Ta3Pb (space group I-42m, tetragonal), -4.5% biaxial strain in the (110) plane, other dimensions held
functional: HSE06
mean density of states in a window of roughly ±0.4 eV centred on EF: 0.469 states/eV per atom
strain energy: 101.6 meV atom⁻¹
average in-plane stress (σxx + σyy)/2 (tensile > 0): -19.53 GPa

MoRu5 (space group Cmmm, orthorhombic), +2% biaxial strain in the (001) plane
functional: PBEsol
mean density of states in a window of roughly ±0.2 eV centred on EF: 1.082 states/eV per atom
strain energy: 14.31 meV atom⁻¹
average in-plane stress (σxx + σyy)/2 (tensile > 0): 8.696 GPa

Mg2SnTe4 (space group I-42m, tetragonal)
functional: BLYP+D3(BJ)
mean atomic volume: 33.9 Å³/atom

Ru10CuPd (space group P-6m2, hexagonal)
functional: MACE-MPA-0 (machine-learned potential)
remark: without LO-TO splitting
top zone-centre optical mode: 224 cm⁻¹

HfO2 (space group Pbcn, orthorhombic), -1.5% uniaxial strain along [001]
functional: G0W0+BSE
real part of the complex refractive index at 589 nm with excitonic effects: 2.143
experimental value: unstrained HfO2 (phase not stated): refractive index 1.95 (infrared)

Ag2IrI6 (space group R-3, rhombohedral)
functional: rVV10
stiffness matrix element C33: 28.42 GPa
stiffness matrix element C44: 6.77 GPa
Poisson's ratio (Hill): 0.346

SnSe, 2D form
functional: WC
ionization energy: 4.18 eV

CsYHgSe3 (space group Cmcm), +1.5% uniaxial strain along [010], other dimensions held
functional: HSE06
computed direct gap Eg,dir: 2.342 eV
strain energy: 0.608 meV atom⁻¹
axial stress under uniaxial loading (tensile positive): 0.441 GPa
experimental value: unstrained CsYHgSe3 (orthorhombic, Cmcm): optical gap 2.54 eV (single crystal, (001) face)

ordered As2Se0.5S0.5 (space group P-3m1, trigonal)
functional: optPBE-vdW
mean atomic volume: 22.6 Å³/atom

AlB2N3 (space group C2/m, monoclinic), at 1 GPa
functional: vdW-DF
electron effective mass m*: 0.70 m0

TiSn3S7Se (space group R3m), +1% uniaxial strain along [0001]
functional: HSE06
mean transverse strain ε_trans: -0.215 %

Al6N2P3As (space group P3m1, trigonal), at 2 GPa
functional: PBEsol
computed band gap Eg: 0.00 eV